First-principles data

r²SCAN+SOC predicts that NiAs-type NbS (P6_3/mmc, hexagonal) has a D(E) averaged from about 0.2 eV below to about 0.2 eV above EF of 0.658 states/eV per atom and a mean Fermi speed of 5.336 10⁵ m/s.
DFT (PBEsol) predicts that RaO (Fm-3m, cubic) has a bulk modulus B of 70 GPa.
DFT (PBEsol) gives Mg2CdZnTe4 (C2, monoclinic) a hole effective mass (harmonic mean over directions) of 0.283 mₑ and a relative energy E_rel (reference: P-4m2 ordering) of -3.801 meV/atom.
MACE-MPA-0 (machine-learned potential) predicts that Zr4GeC2Se (P-6m2, hexagonal) has a lowest ω_opt(Γ) (< 0 if imaginary) of 76.54 cm^-1.
DFT (PBEsol) predicts that Cu3Co (Immm) has a V/N of 11.2 A^3/atom.
hybrid DFT (HSE06) gives Rh7In (Fm-3m, cubic) a V/N of 14.1 A^3/atom.
DFT (PBEsol) gives La3LuNi4Sn2 (Amm2) a V/N of 20.7 A^3/atom.
DFT-LDA gives TiPtGe (P4/nmm, tetragonal) (biaxially strained by +1.5% in the (001) plane) a D(E) averaged from about 0.2 eV below to about 0.2 eV above EF of 0.376 states/eV per atom.
PET-OMat-S (machine-learned potential) gives CeCuHf2N4 (Cmcm, orthorhombic) a lowest ω_opt(Γ) (< 0 if imaginary) of 62.59 cm^-1.
DFT (r2SCAN) predicts that Ba5As3 (P63/mcm) (+1.5% biaxial strain in the (0001) plane) has a D(E) averaged from about 0.4 eV below to about 0.4 eV above EF of 0.375 states/eV per atom, an energy relative to the unstrained structure of 3.676 meV/atom and a ⟨σ∥⟩ (tension positive) of 1.063 GPa.
MACE-MPA-0 (machine-learned potential) predicts that Pd4Cd3Al (I4/mmm, tetragonal) has a bulk modulus B of 110 GPa.
DFT (r2SCAN) gives ZrMnRhGe (F-43m, cubic) an elastic constant C44 of 84.04 GPa, a Poisson's ratio (Voigt–Reuss–Hill average) of 0.304, a polycrystalline P-wave velocity of 5.886 km/s, a transverse acoustic velocity vT in polycrystalline form of 3.122 km/s and an elastic Debye temperature θD of 424.6 K.